formula & case & theory & binding energy of the two layers [J/m²] \\
\hline
SnS$_2$ & atomically thin sheet, two layers, turned 180°, S over S & PET-OMAD-S+D3(BJ) (machine-learned potential) & 0.293 \\